Computed values

[DFT-LDA] Ga2AlP3 [Imm2], (010) surface, 5.8 Å film: electron affinity = 5.37 eV
[PBE+D3(BJ)] In5As3Sb2 [R3m], (11-20) surface, 4.4 Å film: electron affinity = 3.62 eV
[DFT (PBEsol)] orthorhombic Cd2 Se1 Te1 (100) [Pmn21, no. 31], 4.4 Å film: electron affinity = 3.51 eV
[HSE06 hybrid DFT] rock-salt LiCl [Fm-3m], (110) surface, 5.4 Å film: electron affinity = 1.50 eV
[DFT (PBE)] rhombohedral Hg1 S2 Zn1 (11-20) [R3m, no. 160], 4.0 Å film: electron affinity = 4.09 eV
[DFT (PBE)] rock-salt AgCl (001), 16.8 Å film: electron affinity = 4.54 eV [experiment: AgCl (Fm-3m): electron affinity 3 eV]
[DFT (PBE)] trigonal Cd1 Mg1 S1 Se1 (11-20) [P3m1, no. 156], 4.2 Å film: electron affinity = 3.54 eV
[r2SCAN meta-GGA] monoclinic Pb6 S3 Se1 Te2 (100) [C2/m, no. 12], 6.6 Å film: electron affinity = 4.33 eV
[DFT-LDA] YGaAl2N4 [C2/m], (010) surface, 6.1 Å film: electron affinity = 2.96 eV
[r²SCAN0+D4] α-quartz SiO2 [P3221], (0001) surface, 9.1 Å film: electron affinity = 3.66 eV [experiment: SiO2 (amorphous): electron affinity 0.9 eV (300 K, approximate)]
[vdW-DF-cx] rhombohedral In5 P4 Sb1 (11-20) [R3m, no. 160], 6.4 Å film: electron affinity = 4.48 eV
[revPBE] trigonal Ca1 Ga1 Ge1 H1 (11-20) [P3m1, no. 156], 6.2 Å film: electron affinity = 3.60 eV
[HSE06@PBE] trigonal S1 Se1 Zn2 (11-20) [P3m1, no. 156], 3.9 Å film: electron affinity = 2.89 eV
[PBE+D3(BJ)] orthorhombic Ba1 S2 (001) [Cmcm, no. 63], 15.0 Å film: electron affinity = 2.91 eV
[r²SCAN+D3(BJ)] orthorhombic Mo1 Se1 Te1 [Pnma, no. 62], 2D form, 1 layer: electron affinity = 3.82 eV
[HSE06 hybrid DFT] shcherbinaite (V2O5), (010) surface, 11.5 Å film: electron affinity = 5.05 eV [experiment: V2O5 (Pmmn): electron affinity 6.46 eV]